1. InGaZnO₄ (amorphous, low density, 4.75 g/cm³), O atom (neighbours In at 2.05 Å (which has 3 O), In at 2.06 Å (5 O), In at 2.09 Å (4 O); 4.13 Å from the defect) at an O vacancy (charge +1; the missing O was bonded to 2 In and 1 Zn; nearest metals In at 2.1 Å, Zn at 2.4 Å, Zn at 2.8 Å, Zn at 3.7 Å and Ga at 4.0 Å): HSE06 on r²SCAN geometries (remark: a learned potential made the glass; this form is never the stable one in HSE06) spin-up minus spin-down s-electron count in the atomic PAW sphere 0.007 electrons, n_p↑ − n_p↓ within the atomic PAW sphere 0.057 electrons
2. hydroxylated α-Al₂O₃(0001) termination with 15.3 μ-OH/nm², C atom (in a molecule with no bond to the surface; bonded to 3 C and Hf; one of 2 alike) of intact adsorbed Hf(MeCp)2Me(OMe), coverage 0.73 per nm²: r²SCAN on r²SCAN+rVV10 geometries initial-state Bader charge of C (no core hole) -0.02 e, Bader charge on core-ionised C, counting the hole's positive charge -1.27 e, core-hole-induced increase in the adsorbate's Bader electron count (overestimates CT) 0.06, peak-to-peak variation of the initial-state carbon 1s shift among like atoms 0.11 eV
3. orthorhombic HfO₂ (space group Pbca, antipolar), clamped to the polar phase's (101) plane at +3% biaxial strain, in its own lowest orientation: r2SCAN (remark: not checked against measurements) relative energy (polar Pca2_1 film = 0) -1.8 meV per formula unit
4. α-cristobalite SiO₂(101) with a single-silanol density of 4.9 nm⁻², reaction O-W(NtBu)2(NMe2)* + H2O → O-W(NtBu)(NHtBu)(NMe2)(OH)* (addition across a double bond; following O-H* + W(NtBu)2(NMe2)2 → O-W(NtBu)2(NMe2)* + HNMe2; the grafted W is bonded to one O of the surface), 1.63 nm² cell: r²SCAN+rVV10 (remark: not checked against measurements) E_act (adsorbed reactants → TS) 0.40 eV, ΔE‡ relative to separated reactants -0.37 eV, reverse activation energy 0.48 eV
5. 4H-carborundum, Si vacancy adjacent to a P-on-Si substitution, in its lowest form at each charge: DD-r²SCAN (remark: the spin is unsure; not checked against measurements) relaxation volume of the defect with charge 0 -0.2 Å³, slope of the defect formation energy versus biaxial strain in the (001) plane (tensile positive) for charge state 0 13 meV/%, minimum ∂E_form/∂ε over orientations, uniaxial tension along [100] with lateral relaxation, charge state 0 0 meV/%, strain derivative of the defect formation energy for uniaxial stress along [100] (tensile strain positive), charge state 0, maximum over defect orientations 7 meV/%
6. Ga₂O₃ in the amorphous phase, O atom (bonded to 3 Ga; 3.66 Å from the defect) at an O vacancy (charge +2; the missing O was bonded to 3 Ga; nearest metals Ga at 1.9 Å, Ga at 2.2 Å, Ga at 2.9 Å, Ga at 3.0 Å and Ga at 3.2 Å): HSE06 on r²SCAN geometries (remark: such values missed their lab check; a learned potential made the glass; includes a lasting rearrangement of the glass) ¹⁷O C_Q 5.05 MHz
7. HfZrO4 in Pc, Ga on Hf's site next to Ti on Hf's site, polar orthorhombic phase, Hf and Zr in alternate (001) planes, charge 0, spin 1/2, about C1 symmetry, nucleus: O with 2 Hf at 2.06 to 2.13 Å and 1 Zr at 2.17 Å, 4.77 Å from the atom with the most spin: HSE06 (remark: a lower, rearranged state exists) N_p↑ − N_p↓ in the atom's PAW sphere 0.025 electrons
8. amorphous In-Ga-Zn oxide (In:Ga:Zn = 3:1:1), O atom (of a hydroxyl; neighbours Ga at 1.88 Å (which has 4 O), Zn at 2.15 Å (5 O), In at 2.32 Å (6 O); H at 1.023 Å; 1.02 Å from the defect) at interstitial H (charge +1; as a hydroxyl; nearest metals In at 2.5 Å, Ga at 2.6 Å, Zn at 2.6 Å, In at 2.6 Å and In at 2.7 Å): LAK ΔSCF on r²SCAN geometries (remark: a learned potential made the glass; without the cell's charged background, about 0.2 eV higher per unit of positive charge) O 1s core-level shift (CLS) from the mean O binding energy in the pristine film 1.29 eV
9. amorphous indium gallium zinc oxide with an atomic ratio of In:Ga:Zn = 3:2:1, O atom (neighbours Ga at 1.85 Å (which has 4 O), Zn at 1.89 Å (4 O), In at 2.17 Å (6 O)), defect-free, quenched sample 6, 1 eV broadening, energy scale calibrated to ZnO's measured peak: LAK with a full core hole on r²SCAN geometries (remark: not checked against measurements; a learned potential made the glass) oxygen K-edge photoabsorption cross section at peak 1 of 2 1.22 Mb, O K-edge XAS peak cross-section (peak 2 of 2) 0.52 Mb
10. clean Ru(0001), C atom (in C13H17HfO; bonded to H, 2 C and Hf, and to Ru of the surface; one of 2 alike) of reacted Hf(MeCp)2Me(OMe) (split into C13H17HfO (on Ru) and CH3 (on Ru)), coverage 0.63 per nm²: PBEsol ΔSCF on r²SCAN+rVV10 geometries (remark: not checked against measurements; other products may be lower) core-level C 1s binding-energy shift (relative to C bonded to H, 2 C and Hf in gaseous Hf(MeCp)2Me(OMe), a mean over 4 such atoms, after adding the adsorbate-free surface's work function) -0.13 eV
11. hydroxylated monoclinic ZrO₂(001) surface (7.5 bridging OH/nm²), C atom (in C9H21O3Ti; bonded to 3 H and C; one of 6 alike) of the adsorbed product of the step O-H* + Ti(OiPr)4 → O-Ti(OiPr)3* + iPrOH, coverage 0.93 per nm²: r²SCAN on r²SCAN+rVV10 geometries (remark: the product may have lower forms) initial-state Bader charge of C (no core hole) -0.08 e, Bader charge on core-ionised C, counting the hole's positive charge -1.12 e, core-hole-induced increase in the adsorbate's Bader electron count (overestimates CT) 0.14, peak-to-peak variation of the initial-state carbon 1s shift among like atoms 0.44 eV
12. amorphous indium zinc oxide with an atomic In:Zn ratio of 1:3, O atom (bonded to 1 In and 2 Zn; 3.28 Å from the defect) at an O vacancy with one H 3.2 Å away (charge -1; as H on metal; the missing O was bonded to 4 Zn; the metals nearest to the vacant site are Zn at 1.5 Å, Zn at 1.6 Å, Zn at 2.0 Å, Zn at 2.7 Å and Zn at 3.2 Å): r2SCAN (remark: such values missed their lab check; a learned potential made the glass; it may ionize in a larger cell; metals trap two of the electrons, and in HSE06 such forms are almost never as stable as charge +1) ¹⁷O C_Q 5.40 MHz, quadrupolar asymmetry parameter η_Q 0.32